Calculations on yttrium sesquioxide (P-42₁c) (+2.4% equibiaxial strain in (110), other strain components zero) with r2SCAN (remark: doubtful) yield a hole effective mass (harmonic mean over directions) of 3.475 m_e. Calculations on InScY₂N₄ (R3m) with PBE yield a hole effective mass (harmonic mean over directions) of 0.439 m_e. Calculations on Ga3Al2P5 (R3m) (on the lattice of Ga3Al2As5) with PBE+D4 yield a hole effective mass (harmonic mean over directions) of 0.207 m_e. Calculations on AlB₇N₈ (Cmm2) (uniaxial strain ε = -3% along [001]) with GFN1-xTB (tight binding) (remark: doubtful: it relaxed to a cell whose proportions differ from the given one's by over 8%) yield a hole effective mass (harmonic mean over directions) of 0.976 m_e, an E_strain of 17.08 meV/atom and a uniaxial normal stress (compression negative) of -17.86 GPa.